At the DFT-PBEsol level, neutral P_i in zinc-blende GaP [F-43m] (periodic cell with 32 atoms) shows a largest displacement of a host atom of 0.739 angstrom. At the DFT-PBEsol level, neutral P_i in Cd2PI [P3m1] (periodic cell with 36 atoms) shows a largest displacement of a host atom of 1.958 angstrom. At the rev-vdW-DF2 level, a neutral Cu interstitial in NbWTe4 [P-6m2] (24-atom cell) shows a largest displacement of a host atom of 0.158 angstrom. At the r²SCAN+D3(BJ) level, neutral Cu_i in WMoS4 (tungsten molybdenum sulfide) [Pmma] (periodic cell with 24 atoms) shows a largest displacement of a host atom of 0.147 angstrom. According to DFT-PBEsol, neutral F_i in Ge7Si [P3m1] (periodic cell with 32 atoms) has a largest displacement of a host atom of 0.016 angstrom. At the DFT-PBEsol level, neutral Si_i in cubic SrSi2 (periodic cell with 24 atoms) shows a largest displacement of a host atom of 1.218 angstrom. According to rev-vdW-DF2, neutral Ge_i in SnGeSe2 [Pmc21] (periodic cell with 32 atoms) has a largest displacement of a host atom of 1.192 angstrom. According to DFT (r2SCAN), neutral Ge_i in Ga2Al2GeO8 [C2/m] (periodic cell with 26 atoms) has a largest displacement of a host atom of 1.868 angstrom.